DFT results

rocksalt EuTe in Fm-3m by DFT (PBEsol) => m_spin(Eu) 6.78 Bohr magnetons; vs lab value: ordered moment 6.94 μB (NaCl type, for Eu, extrapolated to 0 K)